Simulation summary

Calculations on an O atom (bonded to 1 In, 1 Ga and 1 Zn; 3.74 Å from the defect) at interstitial H (charge -1; as a hydroxyl; nearest metals In at 2.5 Å, In at 2.5 Å, In at 2.7 Å, Zn at 2.8 Å and Zn at 2.8 Å) in a-InGaZnO₄ obtained at a quenching rate of 3 K ps⁻¹ with HSE06 on r2SCAN geometries (remark: such values missed their lab check; a learned potential made the glass; it may ionize in a larger cell; metals trap two of the electrons, and in HSE06 such forms are almost never as stable as charge +1; includes a lasting rearrangement of the glass) yield a quadrupole coupling C_Q of ¹⁷O of 5.66 MHz.